First-principles data

According to optB88-vdW//rev-vdW-DF2, the reaction Cu(hfac)(cod)* → Cu(cod)* + hfac* on Al-terminated θ-CuAl2(001) precovered with 21.9 Cu per nm² (1.83 nm² cell, cod: 1,5-cyclooctadiene, hfac: hexafluoroacetylacetonate) (remark: the same calculation in rev-vdW-DF2 missed its lab check on clean surfaces' barriers; the saddle has no imaginary mode on a rigid slab; the surface itself rearranges; counts from the reactant's rearranged layer; the layer is metastable; an earlier saddle may be higher) has a transition-state level on the energy profile, with the gas-phase reactant as zero of -2.19 eV.
At the r2SCAN molecular dynamics level, a recoiling O atom in InGaZnO4 (layered, Ga/Zn-ordered structure, axes b < a < c, bonded to 1 Ga and 3 In, 182-atom cell at 0 K, kicked along [-0.05 1 0.05], 39° from pointing at a bonded neighbour, on a line that passes 0.5 Å from the O atom 3.3 Å ahead) shows a highest kinetic energy reached by any atom except the primary knock-on atom after a recoil of 11.9 eV of 0.7 eV, a highest kinetic energy reached by any atom except the primary knock-on atom after a recoil of 14.3 eV of 0.8 eV and a highest kinetic energy reached by any atom except the primary knock-on atom after a recoil of 17.2 eV of 1.9 eV.
At the rev-vdW-DF2 level, Zr(CH3CH(CH2)CH3)Cl3* → ZrCl3* + CH3CH(CH2)CH3* on the Al-terminated D0_23-ZrAl3(110) surface shows a TS Zr···C distance (bond cleavage) of 4.04 Å, a rigid-slab imaginary frequency at the first-order saddle point, given as a positive number of 44 cm⁻¹, a total net Bader charge of the adsorbed species in the TS geometry of -1.44 e and a ZPE(TS) − ZPE(reactant state) of -0.05 eV.
According to ωB97M-V/SMD//B3LYP-D4 with no outer waters, the aqueous [Sn(NH2OH)2(H2O)2]²⁺ ion (distorted seesaw, singlet, ligand bound by 2 O on N, protonated at amine N ×2; ligand, in any protonation state: hydroxylamine) has a lowest Wiberg bond order from Sn to the ligand's O on N of 0.47, a highest Wiberg bond order from Sn to the ligand's O on N of 0.50, a Sn–O_w Wiberg bond index (min) of 0.20 and a Sn–H₂O Wiberg bond order (highest value) of 0.25.
According to RPBE ΔSCF on r2SCAN+rVV10 geometries, a C atom (bonded to H, N and 2 C; one of 2 alike) of intact adsorbed SiH3(NiPr2) on bare W(110) (coverage 0.88 per nm²) (remark: not checked against measurements; partly dissociated, with a bond stretched by over 18%; at best metastable, as a reacted form is lower; the hole is probably overscreened in this small cell; a charge-transfer final state, so the main line may lie higher) has a core-level C 1s binding-energy shift (relative to C bonded to H, N and 2 C in gaseous SiH3(NiPr2), after adding the adsorbate-free surface's work function) of -0.81 eV.
According to RPBE, oxygen diffusing along a symmetric Σ3 (111)[1-10] tilt boundary in FCC iridium (remark: the same calculation in r2SCAN missed its lab check) has a diffusion activation energy along [1-10], including any defect formation of 2.56 eV, a diffusion activation energy along [11-2], including any defect formation of 2.56 eV, an activation energy difference relative to bulk diffusion, along the easiest direction of -0.07 eV and an activation energy in the easiest direction minus the bulk value, plus the segregation energy of -0.22 eV.
At the HSE06 on r2SCAN geometries level, an H atom (neighbours In at 1.75 Å (which has 4 O), Zn at 1.89 Å (4 O); nearest O at 2.25 and 2.69 Å) at an O vacancy holding two H (charge +2; as one H on metal and a hydroxyl; the missing O was bonded to 3 In and 1 Zn; nearest metals Zn at 1.7 Å, In at 2.0 Å, In at 2.6 Å, In at 3.0 Å and In at 3.6 Å) in amorphous oxide of In and Zn in the atomic ratio 1:3 (remark: such values missed their lab check, which had only other elements; a learned potential made the glass) shows a ²H NMR quadrupolar coupling parameter C_Q of 0.069 MHz and a η_Q of 0.12.
At the LAK on r2SCAN geometries level, an O atom (bonded to 1 Ga and 3 Zn at 1.81 to 2.17 Å) in amorphous In-Ga-Zn-O (In:Ga:Zn = 1:3:2) (sample 8, generated by quenching, no defect introduced) (remark: such values missed their lab check; a learned potential made the glass) shows a NQCC C_Q for ¹⁷O of 3.50 MHz.
According to LAK on r2SCAN geometries, an H atom (neighbours Zn at 1.62 Å (which has 3 O), In at 2.04 Å (5 O), In at 2.29 Å (3 O); nearest O at 2.62 and 2.84 Å) at an O vacancy holding one H (charge -1; as H on metal; the missing O was bonded to 3 In and 1 Zn; nearest metals In at 1.8 Å, In at 2.2 Å, Zn at 2.2 Å, In at 2.3 Å and Zn at 3.7 Å) in amorphous In-Ga-Zn oxide (In:Ga:Zn = 2:1:2) (remark: such values missed their lab check, which had only other elements; a learned potential made the glass; it may ionize in a larger cell; metals trap two of the electrons, and in HSE06 such forms are almost never as stable as charge +1) has a ²H NMR quadrupolar coupling parameter C_Q of 0.049 MHz and a η_Q of 0.76.
According to rev-vdW-DF2, CH2C(O)CHCCH(ads) on (Al,Ir)-terminated IrAl(110) with preadsorbed Al (11.7 nm⁻²) (periodic surface cell of 1.02 square nanometres) (remark: the surface itself rearranges) has a shortest interfacial C–Al bond, adsorbate C to surface Al of 2.02 Å, a shortest interfacial O–Al bond, adsorbate O to surface Al of 1.87 Å, a maximum C-C bond length within the adsorbate of 1.45 Å and a r(C–O) within the adsorbate of 1.40 Å.
According to r2SCAN-D4/SMD//B3LYP-D4, H3PO4-induced splitting of Ti(OH)3-OTi(OH)3 (TiO2 model cluster) at its Ti–O bond under aqueous conditions (pathway with the entering group first bound to the metal, at 1 M etchant with 4 more explicit waters) (remark: this method missed its lab check; a lower path may exist; the metal has fewer neighbors than in many solids, so may react far more easily than its film; the metal may hold too few waters; ωB97M-V's barriers on metals are below measured ones; forms with a further bridge, which can be much lower, were left out) has a maximum Gibbs energy rise from the reactants or any minimum to a later transition state at 25 °C of 50.3 kJ/mol and a log10 of the Eyring rate constant per bond (s⁻¹) at 25 °C and 1 M etchant of 4.0.
According to r²SCAN, the V_P–F complex in MoP (space group P-6m2) (F adjacent to 6 Mo and 1 P) (remark: not checked against measurements) has a binding energy of interstitial fluorine to the vacancy excluding ZPE (positive for attraction) of 2.80 eV and a vacancy trapping energy of interstitial fluorine with zero-point correction (positive when trapping is favorable) of 2.83 eV.
At the r²SCAN level, interfacial Cl at coincident Ru(0001)/TaN(0001) (WC type, Ta-terminated) (solute replacing Ru, d = 3.3 Å from the interface plane, solute density 1/1.01 nm⁻², coincidence cell 16:13, twist 13.9°, ε(TaN) = 2.2%, 2.2%) (remark: not checked against measurements; an idealized interface, with no sites tried inside the TaN) shows an energy change on moving the solute from a substitutional site in bulk Ru to the segregation site of -0.64 eV.
According to r2SCAN+rVV10//rev-vdW-DF2, the reaction (CH3)2NNH2* → CH3N(CH2)NH2* + H* on Ru(0001) precovered with 1.9 (Cp) per nm² (1.59 nm² cell) (remark: the same calculation in rev-vdW-DF2 missed its lab check on clean surfaces' barriers) has an energy barrier for the surface reaction from the adsorbed initial state of 0.71 eV.
At the r²SCAN level, the F–O complex (F(i)–O(i)) in diamond-cubic Ge (at the measured lattice, charge -1, Cs symmetry, atom: the defect's O, with 2 Ge as neighbours) (remark: the cell may be too small) shows a largest wavenumber from the one-atom partial Hessian (rest of the lattice frozen) of 780 cm⁻¹, an Einstein wavenumber along the intermediate principal axis (all other atoms fixed) of 416 cm⁻¹ and an Einstein-oscillator wavenumber ν̃_E for one atom vibrating along its axis of smallest force constant in an otherwise rigid lattice of 122 cm⁻¹.
According to LDA, a bilayer of PtSSe (S-Pt-Se from the bottom) on GaS sliding from AbbA BcA to AbbA CaB stacking (stacking listed bottom to top, anions in uppercase, layers strained to a common in-plane lattice constant) (remark: not checked against measurements; the LDA lacks long-range dispersion) has an interlayer binding energy (in AbbA BcA stacking) of 11.41 meV/Å².
According to PBEsol on HSE06 geometries, Ga on P's site in zinc-blende InP (space group F-43m) (charge +3, spin 1/2, about Cs symmetry, nucleus: In with 4 P at 2.53 to 2.63 Å, 3.66 Å from the atom with the most spin, mean of 2 alike) (remark: this charge is never the stable one) has a spin density integrated over the atom's Voronoi cell of 0.004 electrons.
According to r2SCAN+rVV10, the reaction 1/2 O2(g) → O(surface) on initially unpassivated silver (100) surface with oxygen adsorbed to an areal density of 6.0 atoms/nm² (in-plane supercell area: 1.33 nm2) (remark: this method missed its lab check) has a mean energy of reaction for building up this coverage from zero of -0.85 eV and an average ΔE of reaction over the coverage range from 3.0 per nm² to the present coverage of -0.67 eV.
According to HSE06-D3(BJ)//r2SCAN+rVV10, the ligand transfer F* + SiCl3(CH3) → Cl* + SiFCl2(CH3), which hands Cl to a top Ga atom (originally bonded to 5 F) on fivefold-coordinated site on GaF3(01-12) (in-plane supercell area: 2.01 nm2) (remark: not checked against measurements) has an energy of the lowest-energy bound state located relative to the separated reactants of -1.47 eV.
According to PBE0-D3(BJ)/SMD//B3LYP-D4, the GaCl2(H2O)-AsH2 + Br2 reaction in water (Ga–As bond oxidation, cluster model of GaAs) (3 additional explicit water molecules, 1 M etchant, stepwise oxidation) (remark: this method missed its lab check; the change with temperature is unreliable; the metal has fewer neighbors than in many solids, so may react far more easily than its film; the metal may hold too few waters; ωB97M-V's barriers on metals are below measured ones) has a log10 of the Eyring rate constant per bond (s⁻¹) at 80 °C and 1 M etchant of 10.6.
At the r²SCAN level, the Al–Pt complex (Al(Si)–Pt(Si)) in diamond cubic Si (energetically preferred configuration in each charge state) shows a donor level (+/0) above E_v of 0.22 eV, a d(E_T − E_V)/dp, +1/0 level of -2 meV/GPa and a pressure coefficient of the depth of the (+1/0) charge transition level below the conduction band edge of -16 meV/GPa.
According to r2SCAN+rVV10, the band of the O-H stretch of OH bonded to Si (the lower in wavenumber of 2 such; one mode per cell) at the reacting site after the step Y-O-H* + HfCl4 → Y-O-HfCl3* + HCl (earlier: YCp3 binds at O-H and loses Cp as CpH, then H2O replaces the grafted group's Cp with OH, releasing CpH (twice)) on α-cristobalite SiO2(101) surface with 4.9 single silanol groups per nm² (slab model with a cell area of 1.6 nm²) (remark: not checked against measurements; one OH had gained or lost an atom beforehand, which the equation doesn't show; the product may have lower forms) has an out-of-plane IR intensity per cell of 2.5 km/mol.
According to DD-RSH-CAM, F substituting for Sb (F(Sb)) in Al2SbAs (space group P-4m2) (alloy with ordered site occupancies) (remark: a charge may not be stable; spin-orbit coupling matters here, and is left out) has a transition level (2+/0) above E_v of 0.25 eV and a transition level (2+/0) below E_c of 1.18 eV.
At the r2SCAN+rVV10 level, a tetragonal P4mm KNbO3(001) ferroelectric capacitor with Rh(001) electrodes under short-circuit boundary conditions (16-cation-plane film, NbO2-terminated at the bottom and KO-terminated at the top, Rh (fcc) strained to the film in-plane lattice, sharp interfaces, single domain, polarization up toward the top electrode, plane numbering starting at the interface the polarization points away from) (remark: not checked against measurements) shows a cation–anion polar displacement along the film normal in cation plane 1 of 0.05 Å, a cation–anion polar displacement along the film normal in cation plane 2 of 0.14 Å, a cation–anion polar displacement along the film normal in cation plane 3 of 0.15 Å, a cation–anion polar displacement along the film normal in cation plane 4 of 0.11 Å, a cation–anion polar displacement along the film normal in cation plane 5 of 0.15 Å and a cation–anion polar displacement along the film normal in cation plane 6 of 0.10 Å.